DFT results

(100) Mo₄W₃Ta surface (Immm, no. 71), 7.9 Å thick layer by PBEsol => work function 4.24 eV
Ta₂MnS₆ (C2/m, no. 12), ultrathin sheet, 2 monolayers by SOGGA => work function 5.39 eV
(100) Zn₃PtBa surface (I4mm, no. 107), 8.8 Å thick layer by PBEsol (remark: doubtful: the cells may differ in a second way, such as a distortion that only some of them made, so their differences needn't come from the stated change) => work function 2.60 eV
(0001) GaZn₂Rh surface (P6₃/mmc, no. 194), 11.9 Å thick layer by LDA => work function 3.96 eV
(101̄0) rhenium trioxide surface (P6/mmm, no. 191), 12.3 Å thick layer by LDA => work function 6.85 eV [measured: ReO3 (Pm-3m): work function 6.75 eV (film, polycrystalline)]
(010) Ca₆O₅F surface (C2/m, no. 12), 15.2 Å thick layer by r2SCAN => work function 2.98 eV
In₂Mg₂Ca₃, (001) surface slab, ~10 Å thick, indexed on the ordered crystal's axes by r2SCAN => work function 2.46 eV
(101) AlRu₅Ti₄ surface (P4/mmm, no. 123), 6.0 Å thick layer by PBEsol => work function 3.71 eV
(101̄0) Nb₃Ti₃Ge₂Si surface (P6̄2m, no. 189), 17.7 Å thick layer by HSE12s => work function 4.10 eV
(101) CoRhTa₄ surface (P4/mcc, no. 124), 7.8 Å thick layer by optPBE-vdW => work function 4.47 eV
(112̄0) Cr₃N surface (P6₃22, no. 182), 9.2 Å thick layer by HSE12s => work function 3.63 eV
ZrVGe (I4/mmm), (001) surface, 21.6 Å film by vdW-DF-C09 => work function 2.66 eV
TiNi2Si2 (P4/nmm), (100) surface, 5.4 Å film by PBEsol => work function 4.40 eV
(101) Ga₃Nb₄Ta surface (I4/mcm, no. 140), 6.8 Å thick layer by PBEsol => work function 3.96 eV
(110) Ir₈Nb surface (I4/mmm, no. 139), 11.6 Å thick layer by TASK => work function 4.93 eV
(100) Cu₄Au₂Pt₃ surface (C2/m, no. 12), 8.0 Å thick layer by BEEF-vdW => work function 5.08 eV
KBiTe2 (R-3m), (10-10) surface, 5.2 Å film by LDA (remark: doubtful) => work function 4.91 eV
(100) ordered LaP₀.₂As₀.₈ surface (Immm, no. 71), 6.5 Å thick layer by LDA => work function 3.46 eV
AlSr, (101̄0) surface slab, ca. 12 Å thick by PBEsol => work function 2.80 eV
(110) ordered InP₀.₅Sb₀.₅ surface (Amm2, no. 38), 3.6 Å thick layer by r2SCAN => work function 4.58 eV
(110) MnTa surface (Pm3̄m, no. 221), 8.6 Å thick layer by HISS => work function 4.87 eV
(101) Zn₂PdZr₃ surface (P4/mmm, no. 123), 12.5 Å thick layer by PBEsol => work function 4.01 eV
IrSn2, (311) film, about 8 Å thick, with Ga for the outermost Sn by r2SCAN => work function 4.62 eV
(110) MoWNb surface (C2/m, no. 12), 7.8 Å thick layer by HSE06 => work function 3.96 eV
(110) RhW surface (P4/mmm, no. 123), 11.6 Å thick layer by WC => work function 4.31 eV
TiNbC2 (P4/mmm), (110) surface, 8.8 Å film by optB88-vdW => work function 4.24 eV
L12 TiPd3 (Pm-3m), (311) surface, 3.5 Å film by PBEsol => work function 4.50 eV
NbMn4P2 (P42/mnm), (001) surface, 5.4 Å film by PBEsol => work function 4.63 eV
ZnCu₅Au₄, (100) surface slab, ~13 Å thick, indexed on the ordered crystal's axes by r2SCAN => work function 4.67 eV
(010) ordered WSi₁.₅Ge₀.₅ surface (Amm2, no. 38), 4.6 Å thick layer by r2SCAN => work function 4.54 eV
(101̄0) Al₃RuTa₂ surface (P6₃/mmc, no. 194), 8.8 Å thick layer by HSE06 => work function 4.11 eV
(112̄0) PtNi surface (P3m1, no. 156), 6.7 Å thick layer by r2SCAN => work function 4.79 eV